Computed values

MACE-MPA-0 (machine-learned potential) run on HfTiSe4 in P-4m2 finished: lowest optical phonon at the zone centre (negative if imaginary) = -53.53 cm⁻¹
rSCAN run on hcp Ru finished: density of states within about 0.2 eV of the Fermi level = 0.789 states/eV per atom
optB88-vdW run on Al4N3P in Pm, +0.5% isotropic strain within the (001) plane finished: calculated smallest direct gap = 0.642 eV
DFT-LDA run on Cs2Se in P6_3/mmc, at p = 1 GPa finished: volume = 36.2 Å³/atom
HSE06@PBE run on GeSi5C6 in P3m1 finished: calculated smallest direct gap = 4.142 eV
DFT (PBEsol) run on LuTe in Fm-3m, on the lattice of LuSe finished: density of states within about 0.2 eV of the Fermi level = 0.431 states/eV per atom, mean Fermi velocity = 9.574 10⁵ m/s
PBE+U run on LiV5Cu6O12 in C2 finished: net magnetic moment = 0.33 μB/atom
PET-OMat-S (machine-learned potential) run on Sr2InSbN4 in C2/m, +1.5% isotropic strain within the (001) plane finished: energy relative to the unstrained cell = 4.203 meV/atom, mean in-plane stress, positive in tension = 2.909 GPa
PW91 run on PdSn4 in Ccce, keeping the AuSn4 lattice finished: density of states within about 0.2 eV of the Fermi level = 0.408 states/eV per atom
DFT (PBE) run on Sn5Zn3S7Se in P3m1, keeping the Cd5Zn3S7Se lattice finished: density of states within about 0.4 eV of the Fermi level = 0.212 states/eV per atom
MACE-MPA-0 (machine-learned potential) run on YScO3 in R3c finished: volume = 13.2 Å³/atom
DFT (r2SCAN) run on AgInSe2 in P3m1 finished: density of states at the Fermi level = 0.183 states/eV per atom
GFN1-xTB (tight binding) run on W3MoS8 in Imm2, -1% uniaxial strain along [100] finished: mean electron effective mass = 0.89 m_e
GFN1-xTB (tight binding) run on Ag3IBr2 in P-3m1 finished: elastic constant C33 = 61.35 GPa, elastic constant C44 = 16.48 GPa
DFT (r2SCAN) run on AgCu5Sn2 in Pmm2, +1.6% biaxial strain in the (001) plane (remark: doubtful: the k-mesh, or the interpolation on it, may be too coarse) finished: lattice constant b = 5.882 Å, lattice constant c = 4.676 Å, shortest distance from Cu to its first shell of neighbours = 2.601 Å, longest distance from Cu to its first shell of neighbours = 3.253 Å
SevenNet-l3i5 (machine-learned potential) run on Ir2PtCoSi4 in Pm finished: formation energy = -0.64 eV/atom
MACE-MPA-0+D3(BJ) (machine-learned potential) run on TiSiO4 in P2 finished: lowest optical phonon at the zone centre (negative if imaginary) = 45.43 cm⁻¹
revPBE run on β-Sc finished: density of states within about 0.2 eV of the Fermi level = 2.581 states/eV per atom, mean Fermi velocity = 2.230 10⁵ m/s
DFT (r2SCAN) run on B6Al2P7As in P3m1 finished: density of states within about 0.4 eV of the Fermi level = 0.142 states/eV per atom
DFT (PBE) run on Mg3ZnF8 in Cmmm (remark: doubtful) finished: hole mass (harmonic mean over directions) = 2.034 m_e
DFT (PBEsol) run on BaSrTi2O6 in P4/mmm, +1.2% isotropic strain within the (100) plane (remark: without LO-TO splitting) finished: highest zone-center phonon frequency = 680 cm-1
DFT (PBEsol) run on Au2Ag2In in P3m1, keeping the Au2Cu2In lattice finished: mean distance to the nearest neighbour = 2.751 Å, mean distance from the Ag site to its 12 nearest neighbours = 2.821 Å
revPBE run on TaSnS2Se2, isolated sheet, biaxial strain ε_∥ = +0.8% finished: density of states within about 0.2 eV of the Fermi level = 0.389 states/eV per atom
DFT (PBE) run on YH3O3 in P6_3/m, keeping the PrH3O3 lattice finished: hole mass (harmonic mean over directions) = 1.133 m_e
DFT (PBEsol) run on TlInNP in R3m, at p = 3 GPa finished: change in volume = -3.427 %
DFT (r2SCAN) run on NiV2O3F6 in Cc finished: net magnetic moment = 0.17 μB/atom
PBE+D3(BJ) run on InGa3Te4 in P3m1 finished: elastic constant C33 = 33.32 GPa, elastic constant C44 = 11.68 GPa, Poisson's ratio (Hill average) = 0.240
DFT-LDA run on Ge, isolated sheet (remark: doubtful) finished: work function = 4.73 eV
DFT (PBEsol) run on ScInAl2O6 in R3, +2% biaxial strain in the (10-10) plane, other dimensions held finished: mean electron effective mass = 0.39 m_e
DFT (PBEsol) run on Ti2Ta2Ru5Ni in P4mm, -3.6% uniaxial strain along [100] finished: lattice constant c = 14.92 Å, density = 12.04 g/cm³, mean distance to the nearest neighbour = 2.606 Å, shortest distance from Ni to its first shell of neighbours = 2.529 Å, longest distance from Ni to its first shell of neighbours = 3.155 Å, mean transverse strain = 1.196 %
DFT (PBEsol) run on Re2SSe3, sheet (remark: doubtful) finished: work function = 4.43 eV
PET-OMat-S (machine-learned potential) run on ScGa2Al3N6 in P3m1 finished: bulk modulus = 171 GPa